First-principles data

compound, symmetry, theory, result
Ba8Ca7La8Bi8CdO48, "C2/m, monoclinic", r2SCANh, V/N 15.3 Å³/atom
TaCoSi, Pnma, DFT (r2SCAN), "root-mean-square Fermi speed ⟨v_F²⟩^(1/2) 2.23 10⁵ m/s; ωp,a 1.18 eV; ħω_p,b 1.75 eV; c-axis plasma energy ħω_p 1.45 eV"